DFT results

r2SCAN+rVV10 gives triclinic C10H15CaNO9P2 in P-1 a nearest-neighbour bond length d(O–H) of 0.98 Å, a nearest-neighbour bond length d(N–H) of 1.03 Å, a nearest-neighbour bond length d(C–H) of 1.08 Å, a nearest-neighbour bond length d(C–O) of 1.23 Å, a closest C–C contact distance of 1.38 Å and a nearest-neighbour bond length d(P–O) of 1.50 Å.